With r2SCAN+rVV10, we obtain for Co on free-standing pristine 1L 1H-WSe$_2$ under +4% biaxial strain (tensile) (at the first-order saddle point of the penetration path) a deformation energy of the sheet of 2.27 eV.

Calculations on one Na atom on free-standing pristine monolayer h-BN, at 2% biaxial tension (at the transition state for passing through) with r2SCAN+rVV10 yield a deformation energy of the sheet of 11.33 eV.

With r2SCAN+rVV10, we obtain for Mn adatom on a free-standing 1H-WS$_2$ monolayer with a nearest-neighbour S divacancy in the top layer (at the first-order saddle point of the penetration path) a deformation energy of the sheet of 4.45 eV.

With r2SCAN+rVV10, we obtain for Ca/1H-WS$_2$ free-standing monolayer with one S2 double vacancy, both S atoms of a column removed (one Ca atom) (at the first-order saddle point of the penetration path) a deformation energy of the sheet of 6.00 eV.

Calculations on one Sb atom on a free-standing InSe monolayer missing one Se atom from its upper face (at the first-order saddle point of the penetration path) with r2SCAN+rVV10 yield a deformation energy of the sheet of 4.22 eV.

With rev-vdW-DF2, we obtain for Li/1H-TaS$_2$ free-standing monolayer with one S2 double vacancy, both S atoms of a column removed (one Li atom) (at the first-order saddle point of the penetration path) a deformation energy of the sheet of 3.04 eV.

With rev-vdW-DF2, we obtain for Ag single atom on pristine 1H-phase TaS$_2$ monolayer, free-standing (at the first-order saddle point of the penetration path) a deformation energy of the sheet of 5.22 eV.

Calculations on Mn/1H-NbS$_2$ free-standing monolayer with one S2 double vacancy, both S atoms of a column removed (one Mn atom) (at the first-order saddle point of the penetration path) with rev-vdW-DF2 yield a deformation energy of the sheet of 1.54 eV.

Calculations on Cr adatom on freestanding pristine h-BN monolayer, biaxially stretched by 6% (at the first-order saddle point of the penetration path) with r2SCAN+rVV10 yield a deformation energy of the sheet of 7.35 eV.

Calculations on one Na atom on free-standing pristine monolayer 1H-WS2 (at the transition state for passing through) with r2SCAN+rVV10 yield a deformation energy of the sheet of 8.07 eV.

Calculations on single Hf atom on freestanding 1H-TaS$_2$ monolayer with one S vacancy in the top S layer (at the first-order saddle point of the penetration path) with rev-vdW-DF2 yield a deformation energy of the sheet of 4.91 eV.

Calculations on K single atom on defective free-standing 1H-WS$_2$ monolayer with one missing W atom (at the first-order saddle point of the penetration path) with r2SCAN+rVV10 yield a deformation energy of the sheet of 2.44 eV.

With r2SCAN+rVV10, we obtain for one Co atom on a free-standing GaSe monolayer missing one Se atom from its upper face (at the first-order saddle point of the penetration path) a deformation energy of the sheet of 0.70 eV.

With r2SCAN+rVV10, we obtain for one Ne atom on free-standing monolayer h-BN with a four-atom hole (one N and its three neighbours) whose 6 rim atoms are replaced by O (at the maximum of the minimum-energy path through the sheet) a deformation energy of the sheet of 0.00 eV and a net spin moment of 0.00 μB.

With r2SCAN+rVV10, we obtain for one Al atom on free-standing monolayer 1H-MoS2 with two S vacancies, one in each face and as close as they can be, at 2% biaxial tension (at the transition state for passing through) a deformation energy of the sheet of 3.63 eV.

With r2SCAN+rVV10, we obtain for one W adatom on freestanding monolayer h-BN with a ring vacancy of six atoms whose 6 edge atoms each bear one H (at the first-order saddle point of the penetration path) (remark: the top is a crossing of two electronic states) a deformation energy of the sheet of 0.42 eV.

With r2SCAN+rVV10, we obtain for one Y atom on free-standing pristine monolayer 1H-MoS2 (at the transition state for passing through) a deformation energy of the sheet of 8.98 eV.

Calculations on one Ir adatom on freestanding monolayer h-BN with a ring vacancy of six atoms whose 6 edge atoms each bear one H (at the first-order saddle point of the penetration path) with r2SCAN+rVV10 (remark: the top is a crossing of two electronic states) yield a deformation energy of the sheet of 0.66 eV.

With r2SCAN+rVV10, we obtain for one Zr atom on free-standing monolayer 1H-WS2 with two S vacancies, one in each face and as close as they can be (at the transition state for passing through) a deformation energy of the sheet of 6.42 eV.

Calculations on one Bi atom on free-standing monolayer 1H-TaS2 with one S vacancy in the upper face (at the transition state for passing through) with rev-vdW-DF2 yield a deformation energy of the sheet of 5.90 eV.

Calculations on one Ti atom on free-standing monolayer 1T-ZrS2 with one S vacancy in the upper face (at the transition state for passing through) with r2SCAN+rVV10 yield a deformation energy of the sheet of 3.83 eV.